- Mn2AsPS6, free-standing 2D crystal: BLYP (remark: doubtful: it includes the strain energy of another functional's geometry) ΔE_mix vs. isostructural 2D MnPS3 and 2D MnAsS3 16.25 meV atom⁻¹